First-principles data

manganese iridium oxide MnIrO4 in P21, #4 by rVV10 => N(E) within ~0.4 eV of E_F 0.488 states/eV per atom, electron spin polarization in an energy window around E_F 35.84 %, maximum local spin moment 2.618 μB
ZrIrCuAl in P-43m by DFT-PBEsol => N(E) within ~0.4 eV of E_F 0.572 states/eV per atom, ΔE vs. F-43m order 65.53 meV per atom
TaSn3S6Se2 in Pm, #6 by rev-vdW-DF2 (remark: doubtful: the average over energy may be far from the value at the Fermi level itself, and can even change the other way) => N(E) within ~0.4 eV of E_F 0.184 states/eV per atom
MgScTi4Co6 in I4/mmm, at 5 GPa by DFT (r2SCAN) => N(E) within ~0.4 eV of E_F 0.379 states/eV per atom, electron spin polarization in an energy window around E_F 71.59 %, maximum local spin moment 1.102 μB
HfSnTe4 in P-3m1, at 4 GPa by HSE06+D3(BJ) => N(E) within ~0.4 eV of E_F 0.230 states/eV per atom
Pb3Si13 in R3m, at 6 GPa by DFT-PBEsol => N(E) within ~0.4 eV of E_F 0.181 states/eV per atom
scandium niobium oxide ScNb2O6 in P21/c, #14 by optB88-vdW => N(E) within ~0.4 eV of E_F 0.409 states/eV per atom
La-Co-In compound La2CoIn8 in P4/mmm, #123 by DFT-PBEsol => N(E) within ~0.4 eV of E_F 0.468 states/eV per atom
plutonium silicide PuSi3 in P4/mmm, #123 by hybrid DFT (HSE06) => N(E) within ~0.4 eV of E_F 0.428 states/eV per atom, maximum local spin moment 4.413 μB
Pd-Ag-Cu-Sn compound PdAg2Cu3Sn6 in P3m1, #156 by DFT-PBEsol => N(E) within ~0.4 eV of E_F 0.360 states/eV per atom
Zr2Pt2Se5Te3 in Pm, #6, uniaxial [100] strain of -0.8% by OFR2 => N(E) within ~0.4 eV of E_F 0.245 states/eV per atom
W5MoN6 in P3m1, -1% biaxial strain in the (0001) plane by hybrid DFT (HSE06) => N(E) within ~0.4 eV of E_F 0.544 states/eV per atom
Ti3ZrRu4 in C2/m, on the lattice of Hf3ZrRu4 by hybrid DFT (HSE06) => N(E) within ~0.4 eV of E_F 0.183 states/eV per atom
Cd2GeSe4 in Aem2 by DFT-PBEsol (remark: doubtful: it relaxed to a cell whose proportions differ from the given one's by over 8%) => N(E) within ~0.4 eV of E_F 0.096 states/eV per atom, ΔE vs. I-4 order 59.63 meV per atom
Co11Si5 in Pm-3m by DFT (r2SCAN) => N(E) within ~0.4 eV of E_F 0.542 states/eV per atom, electron spin polarization in an energy window around E_F -34.59 %, VRH shear modulus G 95.11 GPa, Young's modulus E in the Hill approximation 248.9 GPa, second-order elastic constant C11 282.6 GPa, second-order elastic constant C12 183.8 GPa
cubic triiron tetraoxide, under +3% shear between [110] and [001] by DFT-PBEsol => N(E) within ~0.4 eV of E_F 0.507 states/eV per atom, electron spin polarization in an energy window around E_F -67.05 %, maximum local spin moment 3.517 μB, E(ε) − E(0) 1.718 meV per atom, shear component of the stress tensor 1.850 GPa; vs measured: unstrained Fe3O4 (Fd-3m): ordered moment 3.82 μB (for Fe, A site, polarized neutron diffraction)
Magnéli phase Ti9O17 by DFT-PBEsol => N(E) within ~0.4 eV of E_F 0.492 states/eV per atom
Co-Au-Cu-Bi compound CoAuCuBi3 in P-3m1, #164, -2.4% (11-20) biaxial strain, out-of-plane dimension fixed by DFT-PBEsol => N(E) within ~0.4 eV of E_F 0.605 states/eV per atom, E(ε) − E(0) 17.51 meV per atom, average in-plane normal stress (+ tensile, − compressive) -5.669 GPa
Sc3YN2 in P63/mmc, +1.2% biaxial strain in the (0001) plane by DFT-PBEsol => N(E) within ~0.4 eV of E_F 0.732 states/eV per atom, E(ε) − E(0) 3.987 meV per atom, average in-plane normal stress (+ tensile, − compressive) 3.139 GPa
Zr-Ni compound ZrNi8 in I4/mmm, #139, non-spin-polarized by TASK => N(E) within ~0.4 eV of E_F 1.460 states/eV per atom
Ga3PAs2 in C2/m, #12, ordered, space group C2/m, 56% unlike pairs by optB88-vdW => N(E) within ~0.4 eV of E_F 0.472 states/eV per atom
Mn3Pd2Ni in Imma by DFT-PBEsol => N(E) within ~0.4 eV of E_F 0.614 states/eV per atom, electron spin polarization in an energy window around E_F -38.86 %, maximum local spin moment 3.819 μB
Co-Sn compound Co2Sn3 in P-4c2, #116, biaxially strained by -1% in the (001) plane by DFT-PBEsol => N(E) within ~0.4 eV of E_F 0.722 states/eV per atom, average in-plane normal stress (+ tensile, − compressive) -2.142 GPa
CoPtAgAl3 in I4/mmm, on the lattice of CoNiAgAl3 by hybrid DFT (HSE06) => N(E) within ~0.4 eV of E_F 0.164 states/eV per atom, electron spin polarization in an energy window around E_F 17.05 %, maximum local spin moment 1.490 μB